[r2SCAN with HSE06 band edges] orthorhombic Cu2 S3 Si1 [Cmc21], silicon-on-sulfur antisite (Si_S), site 4a at 0 0.34 0.84 (remark: further charges may be stable): number of unpaired electrons (q = 0) = 0.00, number of unpaired electrons (q = -1) = 1, number of unpaired electrons (q = -2) = 0.00
[r2SCAN with HSE06 band edges] Sr4Bi2O9 [P21/c], O vacancy, site 4e at 0.09 0.21 0.55: number of unpaired electrons (q = +2) = 0.00, number of unpaired electrons (q = +1) = 1
[r2SCAN with HSE06 band edges] monoclinic Cl1 Er1 Mo1 O4 [C2/m], vacant oxygen site (Va_O), site 4i at 0.46 0 0.2 (remark: further charges may be stable): number of unpaired electrons (q = +2) = 0.00, number of unpaired electrons (q = +1) = 1, number of unpaired electrons (q = 0) = 0.00
[r2SCAN+rVV10 with HSE06 band edges] hexagonal Cu1 Ge1 La3 Se7 [P63], zirconium on the lanthanum site (Zr_La): number of unpaired electrons (q = +1) = 0.00, number of unpaired electrons (q = 0) = 1, number of unpaired electrons (q = -1) = 0.00, number of unpaired electrons (q = -3) = 0.00
[r2SCAN with HSE06 band edges] cubic Cu6 Se8 Sn1 W1 [F-43m], copper-on-tin antisite (Cu_Sn) (remark: further charges may be stable): number of unpaired electrons (q = -1) = 2
[r2SCAN with HSE06 band edges] cubic Si3N4, nitrogen-on-silicon antisite (N_Si), site 8a at 0.12 0.12 0.12 (remark: further charges may be stable): number of unpaired electrons (q = +1) = 0.00, number of unpaired electrons (q = 0) = 1, number of unpaired electrons (q = -1) = 0.00, number of unpaired electrons (q = -2) = 1, number of unpaired electrons (q = -3) = 0.00
[r2SCAN+rVV10 with HSE06 band edges] monoclinic Ba2 P2 S6 [P21/c], nitrogen on the sulfur site (N_S), site 4e at 0.14 0.21 0.96: number of unpaired electrons (q = +1) = 0.00, number of unpaired electrons (q = 0) = 1, number of unpaired electrons (q = -1) = 0.00
[r2SCAN with HSE06 band edges] monoclinic Bi3 In5 S12 [C2/m], tin on the indium site (Sn_In), site 4i at 0.4 0 0.01: number of unpaired electrons (q = +1) = 0.00, number of unpaired electrons (q = 0) = 1, number of unpaired electrons (q = -1) = 0.00